Simulation summary

compound, system, method, remark, charge state at the electrode's Fermi level [e], number of Bader electrons that the electrode gains from the defect, Bader charge of the O atom [e]
O interstitial in a stack of amorphous HfO2 between two TiN(001) electrodes, "6.3 Å from the electrode's outer plane at interface 1, in the amorphous HfO2, 8.6×10¹³ per cm²", LAK, one site in one model, -2, -0.90, -1.34